Simulation summary

Q: What does PBE+D3(BJ) give for WReSe4 (space group No. 187)?
A: The lattice constant a is 3.275 Å, the length of lattice vector c is 12.68 Å, the theoretical density is 9.672 g cm⁻³, the average distance from each atom to its closest neighbor is 2.530 Å, the minimum first-shell coordination distance d_min of Re is 2.524 Å and the longest Re bond length in the first coordination shell is 2.524 Å.